Computed values

PBEsol+D3 predicts that Cl [Cmce] (remark: doubtful: it includes the strain energy of another functional's geometry) has a total energy with respect to the P21/c structure of -16.43 meV/atom.